{"formula": "potassium bromide (100) [Fm-3m] with a calcium fluoride (111) [Fm-3m] overlayer", "xc": "r²SCAN+rVV10 with HSE06 band edges", "valence band step from KBr to CaF2 [eV]": -2.75, "conduction band step from KBr to CaF2 [eV]": 1.22}
{"formula": "rubidium hexachloroplatinate (111) [Fm-3m] on strontium fluoride (111) [Fm-3m]", "xc": "r²SCAN+rVV10", "separation work [J/m2]": 0.339, "shortest nearest-neighbour distance across the interface [Å]": 2.63, "interface dipole potential [eV]": -0.320}
{"formula": "magnesium aluminate (110) [Fd-3m] on zinc gallate (110) [Fd-3m]", "xc": "r²SCAN+rVV10", "separation work [J/m2]": 4.19, "shortest nearest-neighbour distance across the interface [Å]": 1.92, "interface dipole potential [eV]": -0.888}
{"formula": "P21/m ZrSe3(001) on I-42m Cu2WS4(001)", "xc": "r²SCAN+rVV10 with HSE06 band edges", "valence band step from Cu2WS4 to ZrSe3 [eV]": 0.699, "conduction band step from Cu2WS4 to ZrSe3 [eV]": -0.656}
{"formula": "hafnium nitride (100) [Fm-3m] on carbon(0001) [P63/mmc]", "xc": "r²SCAN+rVV10", "separation work [J/m2]": 1.04, "shortest nearest-neighbour distance across the interface [Å]": 2.60, "interfacial contact potential [eV]": -1.75}
{"formula": "potassium chloride (001) covered by silver(111)", "xc": "r²SCAN+rVV10 with HSE06 band edges", "electron injection barrier [eV]": 3.08}
{"formula": "monolayer bismuth oxychloride stacked on monolayer germanium monohydride", "xc": "r²SCAN+rVV10 with HSE06 band edges", "remark": "this method failed a lab check: barrier for holes", "valence band step from BiOCl to GeH [eV]": 3.06}
{"formula": "palladium ditelluride (0001) [P-3m1]/lanthanum fluorosulfide (001) [P4/nmm] interface", "xc": "r²SCAN+rVV10 with HSE06 band edges", "remark": "this method failed a lab check: a barrier's change between two metals on one substrate", "electron injection barrier [eV]": 0.244, "hole injection barrier [eV]": 2.11}